Task: estimate the r2SCAN meta-GGA result for a neutral potassium self-interstitial (K$_{\mathrm{i}}$) in monoclinic Cu$_{3}$KSe$_{2}$ (space group C2/m, no. 12) (36 atoms per supercell, pure elements as reference).
Answer: formation energy E$_{f}$ 1.70 eV

Task: estimate the r2SCAN meta-GGA result for a (11$\bar{2}$0) slab of trigonal Sn$_{6}$CuAu$_{3}$Ni$_{2}$ (space group P$\bar{3}$1m, no. 162) (7.2 Å thick film).
Answer: mean NN distance 2.590 angstrom, film thickness t from the outermost nuclear positions 5.660 angstrom and minimum nearest-neighbour distance 2.558 angstrom